compound; case; functional; remark; initial-state O 1s core-level binding energy shift relative to the O average in the defect-free film [eV]; defect-induced initial-state shift in the O 1s binding energy of the same atom [eV]
a-InGaZnO4 obtained at a quenching rate of 3 K ps⁻¹; "O atom (bonded to 2 In, 1 Ga and 1 Zn; to 1 In, 1 Ga and 1 Zn without the defect; 3.32 Å from the defect) at an O vacancy holding one H (charge -1; as H on metal; the missing O was bonded to 2 In and 1 Zn; nearest metals Zn at 1.4 Å, Ga at 1.5 Å, In at 2.4 Å, Zn at 2.9 Å and Zn at 3.5 Å)"; r2SCAN; "not checked against measurements; a learned potential made the glass; metals trap two of the electrons, and in HSE06 such forms are almost never as stable as charge +1; without the cell's charged background, about 0.2 eV higher per unit of positive charge; with the core hole its sign may differ"; 0.41; 0.00